MnFe (space group P6mm) by GGA-PBEsol (remark: doubtful) -> volume per atom 10 Å³/atom
TaCoSi (space group F-43m) by r2SCAN+rVV10 -> effective mass of electrons 1.48 mₑ
NaKSe (space group P4/nmm) by WC (remark: doubtful) -> hole effective mass m_h* harmonically averaged over directions 1.311 mₑ
AlAuPtSc (space group F-43m) by GGA-PBEsol (remark: without LO-TO splitting) -> highest phonon wavenumber at q = 0 (without LO–TO splitting) 260 cm^-1
HgSnS2 (space group P3m1) by GGA-PBEsol (remark: without LO-TO splitting) -> highest phonon wavenumber at q = 0 (without LO–TO splitting) 343 cm^-1
Ag6Au2Mn (space group P-1), -1% axial strain in the [100] direction by GGA-PBEsol -> d_max from Au to its first coordination shell 2.963 Å, average transverse strain 0.422 %
ordered ZrS1.25Te0.75 (space group Pm) by r2SCAN+D3(BJ) -> electronic DOS in a window of about ±0.4 eV centered on the Fermi energy 0.150 states/eV per atom
ordered Ta0.75Nb0.25Al3 (space group Im-3m) by LAK -> reflectance R at λ = 589 nm 66.06 %, refractive index n (λ = 589 nm) 1.326, extinction coefficient at 589 nm 3.197, refractive index n (λ = 193 nm) 1.852, extinction coefficient at 193 nm 2.972
HgCu2GeSe2Te2 (space group P1) by PET-MAD-S 1.6 (machine-learned potential) -> shear sound speed (polycrystalline) 1.791 km/s, θ_D^el 201.9 K
W2ZrNbC4 (space group Imma), Imma site ordering, fraction of unlike pairs = 62% by r²SCAN -> theoretical density 11.20 g cm⁻³, average distance from each atom to its closest neighbor 2.219 Å, cell parameter a 6.314 Å, cell length b 8.933 Å, lattice constant c 6.310 Å
CrB3 (space group R-3m) by r²SCAN -> elastic stiffness coefficient c33 335.9 GPa, elastic stiffness coefficient c44 232.6 GPa, ν_H 0.199, polycrystalline longitudinal elastic wave velocity v_l 11.01 km/s, shear sound speed (polycrystalline) 6.747 km/s, θ_D^el 1113 K
PtZrS4 (space group P2/m), -1% axial strain in the [001] direction by r2SCAN+D3(BJ) -> volume per atom 20 Å³/atom
CS2 (space group Cmce), at 1 GPa by HSE06+D3 -> calculated E_gap 3.9 eV
TaHf2S5Te (space group P3m1) by rMS-RPBEl -> electronic DOS in a window of about ±0.2 eV centered on the Fermi energy 0.347 states/eV per atom
AlRu3Ni4 (space group Pmmm) by PET-OMAD-S (machine-learned potential) -> volume per atom 12 Å³/atom
rutile HfO2 (space group P42/mnm) by r²SCAN -> theoretical density 9.398 g cm⁻³, average distance from each atom to its closest neighbor 2.078 Å, cell parameter a 4.816 Å, lattice constant c 3.206 Å, Hf-site bond length averaged over the 6 nearest neighbours 2.080 Å; vs experimental value: HfO2 (phase not stated): density = 10.108 g/cm³ (X-ray diffraction)
Mg4SeSTe2 (space group Aem2) by WC -> volume per atom 29 Å³/atom
SnMgCl6 (space group P312) by MGGAC -> calculated E_gap 3.1 eV
PtRhScLi (space group F-43m) by r²SCAN -> calculated E_gap 0.0 eV
Zr5TaGe4 (space group P4/m), -2% biaxial strain in the (001) plane by r²SCAN -> cell parameter a 6.942 Å, lattice constant c 3.836 Å, theoretical density 8.333 g cm⁻³, average distance from each atom to its closest neighbor 2.649 Å, shortest Zr–neighbor distance in the first coordination shell 2.727 Å, d_max from Zr to its first coordination shell 2.892 Å
Ge6TeSe3S2 (space group P1), -3% biaxial (001) strain at constant perpendicular cell length by AM05 -> calculated E_gap 0.0 eV
FeCo4Sn5 (space group P4/mmm) by r2SCAN+rVV10 -> magnetic moment 0.5 μ_B/atom
HfTiAu8Zn6 (space group Cmmm), +1.2% uniaxial strain along [100] by r²SCAN -> d_max from Au to its first coordination shell 3.345 Å, average transverse strain -0.511 %
C8H32N4O16P4 (space group I-4) by r2SCAN+D3(BJ) (remark: without LO-TO splitting) -> highest phonon wavenumber at q = 0 (without LO–TO splitting) 3385 cm^-1